Computed values

At the r2SCAN meta-GGA level, BaPd5P3 (Cmcm) shows an unscreened free-carrier plasma energy ħω_p of 2.59 eV, an unscreened plasma energy (minimum over polarisation directions) of 1.79 eV, a position of the lowest plasmon resonance of 16.46 eV, a plasmonic quality factor −ε1/ε2 at 633 nm of 0.00, a total solar absorptance of an opaque surface of 46 % and a luminous transmittance T_lum for a 10 nm thin film of 30 %.

According to r2SCAN+rVV10, C₁₀H₁₁NO₂ (P2₁) has a valence-band separation Ev1 − Ev2 of 0.00 eV.

According to r2SCAN+U+rVV10, Tl₂WOCl₅ (I4mm) has an electron occupation of the 2p subshell per oxygen atom of 4.5, a band center ε_2p − E_VBM of occupied O states of -3.74 eV, an electron occupation of the 3p subshell per chlorine atom of 5.4 and a band center ε_3p − E_VBM of occupied Cl states of -2.48 eV.

At the r2SCAN+rVV10 level, C6H8CdI2N4 (C2/c) shows a 46 component of the elastic stiffness tensor in Voigt notation of 1.7 GPa.

At the r2SCAN+rVV10 level, KGdMgTe₃ (Cmcm) shows a density-of-states mass of conduction electrons of 18 m₀, an effective DOS Nc (T = 300 K) of 1.9e+21 cm^-3, a CB1–CB2 separation within the CBM spin channel of 0.00 eV, a hole mass of 0.78 m₀, a density-of-states mass md* for holes of 1.3 m₀ and an effective density of states in the valence band at room temperature of 3.8e+19 cm^-3.

At the r2SCAN meta-GGA level, Sc2FePtC (P4/mmm) shows a d ln M/d ln V of 1.29 and a bulk modulus (K) of 138 GPa.

According to r2SCAN+rVV10, C₁₂H₁₆Cl₂N₂O (P-1) has a valence-band separation Ev1 − Ev2 of 0.00 eV.

According to r2SCAN meta-GGA, AsSO₅ (P-1) has a 24 component of the elastic stiffness tensor in Voigt notation of 6.5 GPa, a 25 component of the elastic stiffness tensor in Voigt notation of 5.7 GPa, a 26 component of the elastic stiffness tensor in Voigt notation of 10.0 GPa, a 34 component of the elastic stiffness tensor in Voigt notation of -21.0 GPa, a 35 component of the elastic stiffness tensor in Voigt notation of -29.0 GPa and a 36 component of the elastic stiffness tensor in Voigt notation of 11.2 GPa.

At the r2SCAN+U level, Rb₃PuV₂O₈ (P-3m1) shows an electron occupation of the 3d subshell per vanadium atom of 3.0, a band center ε_3d − E_VBM of occupied V states of -4.96 eV, an electron occupation of the 2p subshell per oxygen atom of 4.9 and a band center ε_2p − E_VBM of occupied O states of -3.94 eV.

At the r2SCAN+rVV10 level, (BrF₄)(AsF₆) (P-1) shows a mean Bader charge on arsenic atoms of 3.25 e, a mean Bader charge on bromine atoms of 2.61 e and a mean Bader charge on fluorine atoms of -0.59 e.

According to r2SCAN meta-GGA, L12 ScIr3 (Pm-3m) has an imaginary part of the interband dielectric function at 0.5 eV of 46, an imaginary part of the interband dielectric function at 0.75 eV of 54, an imaginary part of the interband dielectric function at 1 eV of 71, an imaginary part of the interband dielectric function at 1.25 eV of 68, an imaginary part of the interband dielectric function at 1.5 eV of 32 and an imaginary part of the interband dielectric function at 2 eV of 30.

At the r2SCAN+U level, FeCm2SbO7 (Imma) shows a mean Bader charge on iron atoms of 1.96 e, a mean net atomic charge of curium from Bader analysis of 2.14 e, a mean Bader charge on antimony atoms of 3.06 e and a mean Bader charge on oxygen atoms of -1.33 e.

At the r2SCAN+U level, FeTe3O7Br (P21/c) shows a c-axis hole effective mass of 1.0 m₀, an effective hole mass parallel to b of 2.7 m₀ and a mh* (⊥ bc plane) of 37 m₀.

At the r2SCAN meta-GGA level, La₄Pd₂Au₅ (P2/m) shows a bulk resistivity times mean free path along the axis where the product is largest of 21.5 ×10⁻¹⁶ Ω m².

At the r2SCAN meta-GGA level, Cr₁₂Al₁₇ (I-43m) shows an average volume per atom of 14.8 Å^3/atom.

According to r2SCAN meta-GGA, LaY₁₄Zr (P4/mmm) has a magnetization M of 0.00 μB/atom.